Calculated properties

BeB2C2 in P-3m1, no. 164 was studied in r²SCAN, where its mean atomic volume equals 8 Å3/atom.
cubic CsSnCl3 in Pm-3m was studied in PBE, where its calculated density equals 3.33 g cm⁻³, its E_compound − E_competing phases equals 6 meV per atom and its crystal binding energy relative to isolated atoms equals 3.13 eV per atom. Measurements on CsSnCl3 (monoclinic, P21/c) find a density of 3.45 g/cm³ (single crystal, directly measured density).
Within HSE06, CsFeOSe in Ima2, no. 46 is found to have an E_f of -1.4 eV per atom.
Within r²SCAN, IrSbP in P21212 is found to have an E_f of -0.6 eV per atom.
Within r²SCAN, BaPt2Zn3 in Cmcm, no. 63 is found to have an E_f of -0.6 eV per atom.
dorallcharite (TlFe3(SO4)2(OH)6) was studied in r²SCAN (remark: the magnetic order is undecided), where its total magnetic moment per atom equals 0.2 μB per atom.
Within r2SCAN+rVV10, Ba5O4S in I4/m, no. 87 is found to have an E_f of -2.7 eV per atom.
GaGe2Br4Cl3 in P-1 was studied in r2SCAN+D4, where its E_f equals -0.9 eV per atom.
FeRuAl2 in Fm-3m, no. 225 (non-spin-polarized) was studied in r²SCAN, where its calculated density equals 7.02 g cm⁻³, its crystal binding energy relative to isolated atoms equals 4.91 eV per atom and its DOS at the Fermi level equals 1.114 per eV per atom.
Within r2SCAN linear response, mean field, CuFeSe2 in P-42m, no. 111 is found to have a T_N^MFA (linear response) of 1229 K.
ScMoB3 in Cmcm, no. 63 was studied in r²SCAN, where its total magnetic moment per atom equals 0.0 μB per atom.
Ag2FeO3 in Cmc2_1, no. 36 was studied in r²SCAN, where its calculated density equals 6.28 g cm⁻³, its E_compound − E_competing phases equals 107 meV per atom and its crystal binding energy relative to isolated atoms equals 3.84 eV per atom.
Rb2Sr2Ir2O9 in P3 was studied in r²SCAN, where its site magnetic moment (max.) equals 1.00 Bohr magnetons, its net magnetization equals 0.00 T and its E(lowest non-FM order) − E(FM) equals -84 meV per magnetic atom.
Within PBE, LaHfNbO6 in P312 is found to have a calculated Eg (direct) of 3.81 eV.
ordered Ba0.45Sr0.55O in R-3m, no. 166 was studied in GW (G0W0@r2SCAN), where its calculated E_gap equals 3.8 eV.
NaAuS2 in Pmmm was studied in HSE06, where its calculated Eg (direct) equals 1.53 eV, its calculated density equals 5.07 g cm⁻³ and its E_compound − E_competing phases equals 95 meV per atom.